Q: What does DFT-LDA give for perovskite BaTiO3 with 2 Na for Ba and 2 Ta for Ti in 8 formula units (one quasi-random cell, stress-free) (remark: not checked against measurements)?
A: The energy with respect to 0.75 BaTiO<sub>3</sub> + 0.25 NaTaO<sub>3</sub> in their perovskite phases is 87.6 meV per formula unit.